Calculated properties

Q: What does ωB97X-D3(BJ) give for the gas-phase TS for protolytic formation of Mo(OH)2Cl3 from Mo(OH)Cl4 and H2O with release of HCl (doublet path)?
A: The Mo-Cl distance (breaking bond) is 2.77 Å, the Mo-Cl Mayer bond order (breaking bond) is 0.45, the H-O distance (breaking bond) is 1.40 Å, the H-O Mayer bond order (breaking bond) is 0.25, the Mo-O distance (forming bond) is 1.98 Å and the Mo-O Mayer bond order (forming bond) is 0.82.

Task: estimate the ωB97X-D3(BJ) result for the reactant complex for gas-phase abstraction from MoOCl3 by SiCl3 to give MoOCl2 and SiCl4 (triplet).
Answer: Mo-Cl distance (bond that the reaction breaks) 2.28 Å, Mo-Cl Mayer bond order (bond that the reaction breaks) 1.00, Si-Cl distance (bond that the reaction forms) 3.13 Å and Si-Cl Mayer bond order (bond that the reaction forms) 0.08